| Compound | Case | Functional | Vacuum-referenced LUMO level of the slab after the step and desorption of any gaseous product [eV] |
|---|---|---|---|
| α-cristobalite SiO2(101) with 4.9 single silanols per nm² | reaction O-SiH3* + tBuOH → O-SiH2(OtBu)* + H2 (co-reactant's ligand exchange; following O-H* + SiH3(NiPr2) → O-SiH3* + HNiPr2; the grafted Si is bonded to one O of the surface), 1.63 nm² cell | HSE06-D3(BJ)//r2SCAN+rVV10 | -0.95 |